{"compound": "orthorhombic HfSBr2", "space_group": "No. 71", "method": "r²SCAN+rVV10", "magnetic moment [μB/atom]": 0.00}
{"compound": "trigonal HgPbSeS", "space_group": "No. 156", "method": "HSE06+D3", "magnetic moment [μB/atom]": 0.00}
{"compound": "CdCl2-type NiI2", "space_group": "No. 166", "method": "r²SCAN+rVV10", "magnetic moment [μB/atom]": 0.00}
{"compound": "TlOCl", "space_group": "R-3m", "method": "r²SCAN+rVV10", "magnetic moment [μB/atom]": 0.00}
{"compound": "tetragonal Pt5NiZr2", "space_group": "No. 123", "method": "r2SCAN", "magnetic moment [μB/atom]": 0.00}
{"compound": "Ag2HgAs2", "space_group": "Cmcm", "method": "r²SCAN+rVV10", "magnetic moment [μB/atom]": 0.00}
{"compound": "hexagonal RaGe3", "space_group": "No. 194", "method": "r2SCAN", "magnetic moment [μB/atom]": 0.00}
{"compound": "monoclinic Ni2TiScP2", "space_group": "No. 11", "method": "r2SCAN", "remark": "the magnetic order is undecided", "magnetic moment [μB/atom]": 0.12}
{"compound": "tetragonal CaSrSb", "space_group": "No. 139", "method": "r2SCAN", "magnetic moment [μB/atom]": 0.00}
{"compound": "orthorhombic In3ThY2Lu2", "space_group": "No. 63", "method": "r2SCAN", "remark": "the magnetic order is undecided", "magnetic moment [μB/atom]": 0.04}
{"compound": "mitrofanovite Pt3Te4", "method": "vdW-DF-cx", "magnetic moment [μB/atom]": 0.00}
{"compound": "monoclinic Ag2Te3", "space_group": "No. 5", "method": "r²SCAN+rVV10", "magnetic moment [μB/atom]": 0.00}
{"compound": "trigonal AgPrCl4", "space_group": "No. 143", "method": "r²SCAN+rVV10", "remark": "4f moments left out", "magnetic moment [μB/atom]": 0.00}
{"compound": "rhombohedral Ti2MgCaN4", "space_group": "No. 166", "method": "r2SCAN", "magnetic moment [μB/atom]": 0.00}
{"compound": "tetragonal BiCdBaP", "space_group": "No. 139", "method": "r²SCAN+rVV10", "magnetic moment [μB/atom]": 0.00}
{"compound": "monoclinic BiSb2AsO6", "space_group": "No. 4", "method": "r²SCAN+rVV10", "magnetic moment [μB/atom]": 0.00}
{"compound": "tetragonal BiBa2KO", "space_group": "No. 123", "method": "r²SCAN+rVV10", "magnetic moment [μB/atom]": 0.00}
{"compound": "orthorhombic AlNaF4", "space_group": "No. 62", "method": "r2SCAN", "magnetic moment [μB/atom]": 0.00}
{"compound": "ilmenite-type CdGeO3", "method": "r2SCAN", "magnetic moment [μB/atom]": 0.00}
{"compound": "orthorhombic CuNaS", "space_group": "No. 62", "method": "r²SCAN+rVV10", "magnetic moment [μB/atom]": 0.00}
{"compound": "trigonal GeBr2", "space_group": "No. 164", "method": "r2SCAN", "magnetic moment [μB/atom]": 0.00}
{"compound": "orthorhombic AlPtCa", "space_group": "No. 63", "method": "r2SCAN", "magnetic moment [μB/atom]": 0.00}
{"compound": "tetragonal CeLiNSe", "space_group": "No. 129", "method": "r²SCAN+D4", "magnetic moment [μB/atom]": 0.00}
{"compound": "rhombohedral PbZnB2O6", "space_group": "No. 148", "method": "HSE06", "magnetic moment [μB/atom]": 0.00}
{"compound": "monoclinic GeCl2", "space_group": "No. 14", "method": "optB86b-vdW", "magnetic moment [μB/atom]": 0.00}
{"compound": "monoclinic Co2NdB2", "space_group": "No. 14", "method": "r2SCAN", "remark": "4f moments left out", "magnetic moment [μB/atom]": 0.00, "experiment": "Co2NdB2 (I4/mmm): saturation moment per atom 0.252 μB"}
{"compound": "monoclinic HgRbF3", "space_group": "No. 4", "method": "r2SCAN", "magnetic moment [μB/atom]": 0.00}
{"compound": "A15 GaMo3", "method": "r2SCAN", "magnetic moment [μB/atom]": 0.00}
{"compound": "rhombohedral Ba3Ge2O4Te3", "space_group": "No. 160", "method": "r2SCAN", "magnetic moment [μB/atom]": 0.00}
{"compound": "rhombohedral AlRu2La", "space_group": "No. 166", "method": "r2SCAN", "remark": "the magnetic order is undecided", "magnetic moment [μB/atom]": 0.33}
{"compound": "NaBe2(BO3)F2", "space_group": "Ccc2", "method": "r²SCAN+rVV10", "magnetic moment [μB/atom]": 0.00}
{"compound": "TiCrH4", "space_group": "R-3m", "method": "r2SCAN", "magnetic moment [μB/atom]": 0.00}